{"formula": "GaAl4As2Sb3", "sg": "No. 8", "xc": "r2SCAN", "mean electron mass [m_e]": 0.36}
{"formula": "CuS2C2O6F6", "sg": "No. 2", "case": "nanosheet, thickness of 2 layers", "xc": "r2SCAN+D3(BJ)", "remark": "doubtful", "mean electron mass [m_e]": 3.61}
{"formula": "CaAgTeCl", "sg": "No. 12", "xc": "r2SCAN+D3(BJ)", "mean electron mass [m_e]": 0.30}
{"formula": "In3GaTe2S2", "sg": "No. 6", "xc": "r2SCAN", "mean electron mass [m_e]": 0.16}